Simulation summary

Q: What does DFT-r2SCAN give for Al3Pd2Ba2 [C2/m]?
A: The average atomic basin volume of barium from Bader analysis is 29.0 Å^3, the average atomic basin volume of palladium from Bader analysis is 31.2 Å^3 and the average atomic basin volume of aluminum from Bader analysis is 16.8 Å^3.

Q: What does r2SCAN+rVV10 give for CdMgTe2 [R3m]?
A: The average atomic basin volume of magnesium from Bader analysis is 7.6 Å^3, the average atomic basin volume of cadmium from Bader analysis is 24.4 Å^3 and the average atomic basin volume of tellurium from Bader analysis is 51.9 Å^3.

Q: What does r2SCAN+U+rVV10 give for InVBF6 [P1]?
A: The average atomic basin volume of indium from Bader analysis is 33.7 Å^3, the average atomic basin volume of vanadium from Bader analysis is 11.5 Å^3, the average atomic basin volume of boron from Bader analysis is 1.0 Å^3 and the average atomic basin volume of fluorine from Bader analysis is 15.3 Å^3.

Q: What does DFT-r2SCAN give for CsNbO3 [P21/c]?
A: The average atomic basin volume of cesium from Bader analysis is 36.2 Å^3, the average atomic basin volume of niobium from Bader analysis is 9.6 Å^3 and the average atomic basin volume of oxygen from Bader analysis is 16.3 Å^3.

Task: estimate the DFT-r2SCAN result for Tb6Al3Si [I4/mcm].
Answer: average atomic basin volume of terbium from Bader analysis 21.0 Å^3, average atomic basin volume of aluminum from Bader analysis 32.9 Å^3 and average atomic basin volume of silicon from Bader analysis 33.6 Å^3

Task: estimate the DFT-r2SCAN result for Hg2KF7 [Cmmm].
Answer: average atomic basin volume of potassium from Bader analysis 22.9 Å^3, average atomic basin volume of mercury from Bader analysis 14.8 Å^3 and average atomic basin volume of fluorine from Bader analysis 15.8 Å^3

Task: estimate the r2SCAN+rVV10 result for In5Bi3S12 [Ia-3d].
Answer: average atomic basin volume of bismuth from Bader analysis 22.1 Å^3, average atomic basin volume of indium from Bader analysis 17.5 Å^3 and average atomic basin volume of sulfur from Bader analysis 27.8 Å^3

Task: estimate the DFT-r2SCAN result for AlZn2Pt3 [Cmmm].
Answer: average atomic basin volume of platinum from Bader analysis 19.9 Å^3, average atomic basin volume of zinc from Bader analysis 10.4 Å^3 and average atomic basin volume of aluminum from Bader analysis 4.7 Å^3

Q: What does DFT-r2SCAN give for Ag5KCl6 [C2/m]?
A: The average atomic basin volume of potassium from Bader analysis is 19.1 Å^3, the average atomic basin volume of silver from Bader analysis is 20.0 Å^3 and the average atomic basin volume of chlorine from Bader analysis is 25.4 Å^3.

Q: What does r2SCAN+rVV10 give for BaGa2Se4 [I422]?
A: The average atomic basin volume of barium from Bader analysis is 27.8 Å^3, the average atomic basin volume of gallium from Bader analysis is 13.8 Å^3 and the average atomic basin volume of selenium from Bader analysis is 35.2 Å^3.

Task: estimate the DFT-r2SCAN result for Sn6V6Dy [P6/mmm].
Answer: average atomic basin volume of dysprosium from Bader analysis 16.6 Å^3, average atomic basin volume of vanadium from Bader analysis 13.0 Å^3 and average atomic basin volume of tin from Bader analysis 24.1 Å^3

Q: What does r2SCAN+rVV10 give for CsBa2YBr8 [P2/m]?
A: The average atomic basin volume of cesium from Bader analysis is 38.0 Å^3, the average atomic basin volume of barium from Bader analysis is 29.0 Å^3, the average atomic basin volume of yttrium from Bader analysis is 15.0 Å^3 and the average atomic basin volume of bromine from Bader analysis is 40.6 Å^3.

Q: What does r2SCAN+rVV10 give for Ba2AgN [R3m]?
A: The average atomic basin volume of barium from Bader analysis is 27.9 Å^3, the average atomic basin volume of silver from Bader analysis is 37.5 Å^3 and the average atomic basin volume of nitrogen from Bader analysis is 19.6 Å^3.

Task: estimate the r2SCAN+rVV10 result for C8H12HgN2S2 [C2/c].
Answer: average atomic basin volume of nitrogen from Bader analysis 13.5 Å^3, average atomic basin volume of hydrogen from Bader analysis 5.6 Å^3, average atomic basin volume of mercury from Bader analysis 23.5 Å^3, average atomic basin volume of carbon from Bader analysis 10.1 Å^3 and average atomic basin volume of sulfur from Bader analysis 27.7 Å^3

Q: What does r2SCAN+rVV10 give for Sn5Rb6I6F10 [C2/m]?
A: The average atomic basin volume of rubidium from Bader analysis is 27.4 Å^3, the average atomic basin volume of tin from Bader analysis is 25.4 Å^3, the average atomic basin volume of iodine from Bader analysis is 50.9 Å^3 and the average atomic basin volume of fluorine from Bader analysis is 16.8 Å^3.

Task: estimate the r2SCAN+U result for VSc2FeO6 [P1].
Answer: average atomic basin volume of iron from Bader analysis 9.6 Å^3, average atomic basin volume of scandium from Bader analysis 8.5 Å^3, average atomic basin volume of vanadium from Bader analysis 7.0 Å^3 and average atomic basin volume of oxygen from Bader analysis 12.7 Å^3

Q: What does r2SCAN+U give for Sc6NpO12 [R-3]?
A: The average atomic basin volume of scandium from Bader analysis is 8.6 Å^3, the average atomic basin volume of neptunium from Bader analysis is 13.8 Å^3 and the average atomic basin volume of oxygen from Bader analysis is 13.3 Å^3.

Q: What does DFT-r2SCAN give for Zn4BiKO7 [P6_3mc]?
A: The average atomic basin volume of potassium from Bader analysis is 19.1 Å^3, the average atomic basin volume of bismuth from Bader analysis is 12.9 Å^3, the average atomic basin volume of zinc from Bader analysis is 10.4 Å^3 and the average atomic basin volume of oxygen from Bader analysis is 14.0 Å^3.

Q: What does r2SCAN+rVV10 give for Y8AsP3Te4 [R-3m]?
A: The average atomic basin volume of yttrium from Bader analysis is 16.0 Å^3, the average atomic basin volume of arsenic from Bader analysis is 33.4 Å^3, the average atomic basin volume of phosphorus from Bader analysis is 31.8 Å^3 and the average atomic basin volume of tellurium from Bader analysis is 39.4 Å^3.

Task: estimate the DFT-r2SCAN result for Au2Pd2La5 [Cmce].
Answer: average atomic basin volume of lanthanum from Bader analysis 24.4 Å^3, average atomic basin volume of palladium from Bader analysis 29.4 Å^3 and average atomic basin volume of gold from Bader analysis 35.5 Å^3

Task: estimate the DFT-r2SCAN result for AlGa14Ag [P4/mmm].
Answer: average atomic basin volume of silver from Bader analysis 18.6 Å^3, average atomic basin volume of gallium from Bader analysis 17.7 Å^3 and average atomic basin volume of aluminum from Bader analysis 14.3 Å^3

Task: estimate the DFT-r2SCAN result for Ga4SrBa5 [C2/m].
Answer: average atomic basin volume of barium from Bader analysis 46.7 Å^3, average atomic basin volume of strontium from Bader analysis 25.8 Å^3 and average atomic basin volume of gallium from Bader analysis 41.0 Å^3

Q: What does DFT-r2SCAN give for La2RhPd2 [Amm2]?
A: The average atomic basin volume of lanthanum from Bader analysis is 21.6 Å^3, the average atomic basin volume of rhodium from Bader analysis is 21.8 Å^3 and the average atomic basin volume of palladium from Bader analysis is 24.4 Å^3.

Q: What does DFT-r2SCAN give for In2Cu2PdFeZr2 [P-4m2]?
A: The average atomic basin volume of zirconium from Bader analysis is 14.4 Å^3, the average atomic basin volume of iron from Bader analysis is 16.1 Å^3, the average atomic basin volume of palladium from Bader analysis is 20.2 Å^3, the average atomic basin volume of copper from Bader analysis is 15.5 Å^3 and the average atomic basin volume of indium from Bader analysis is 18.8 Å^3.

Task: estimate the DFT-r2SCAN result for Hf3Ru4Ge [Pmmm].
Answer: average atomic basin volume of hafnium from Bader analysis 12.3 Å^3, average atomic basin volume of ruthenium from Bader analysis 19.1 Å^3 and average atomic basin volume of germanium from Bader analysis 14.6 Å^3

Q: What does DFT-r2SCAN give for GaInK2F6 [R-3]?
A: The average atomic basin volume of potassium from Bader analysis is 20.1 Å^3, the average atomic basin volume of indium from Bader analysis is 26.9 Å^3, the average atomic basin volume of gallium from Bader analysis is 6.5 Å^3 and the average atomic basin volume of fluorine from Bader analysis is 15.8 Å^3.

Q: What does DFT-r2SCAN give for In4CoCa [Pmma]?
A: The average atomic basin volume of calcium from Bader analysis is 15.3 Å^3, the average atomic basin volume of cobalt from Bader analysis is 16.6 Å^3 and the average atomic basin volume of indium from Bader analysis is 25.4 Å^3.

Q: What does DFT-r2SCAN give for Pd4MgLa2Ge3 [P-4m2]?
A: The average atomic basin volume of lanthanum from Bader analysis is 22.1 Å^3, the average atomic basin volume of magnesium from Bader analysis is 6.4 Å^3, the average atomic basin volume of palladium from Bader analysis is 22.5 Å^3 and the average atomic basin volume of germanium from Bader analysis is 19.0 Å^3.

Q: What does r2SCAN+rVV10 give for Ag7Te3Se [Cm]?
A: The average atomic basin volume of silver from Bader analysis is 20.8 Å^3, the average atomic basin volume of tellurium from Bader analysis is 31.2 Å^3 and the average atomic basin volume of selenium from Bader analysis is 25.4 Å^3.

Task: estimate the DFT-r2SCAN result for Rh3Mg2As [R-3m].
Answer: average atomic basin volume of magnesium from Bader analysis 6.1 Å^3, average atomic basin volume of rhodium from Bader analysis 21.9 Å^3 and average atomic basin volume of arsenic from Bader analysis 16.6 Å^3

Task: estimate the DFT-r2SCAN result for Sr2CuO3 [Immm].
Answer: average atomic basin volume of strontium from Bader analysis 16.2 Å^3, average atomic basin volume of copper from Bader analysis 12.1 Å^3 and average atomic basin volume of oxygen from Bader analysis 14.1 Å^3

Task: estimate the r2SCAN+rVV10 result for Tl3Bi3USe8 [R-3m].
Answer: average atomic basin volume of thallium from Bader analysis 31.1 Å^3, average atomic basin volume of bismuth from Bader analysis 23.9 Å^3, average atomic basin volume of uranium from Bader analysis 21.1 Å^3 and average atomic basin volume of selenium from Bader analysis 34.0 Å^3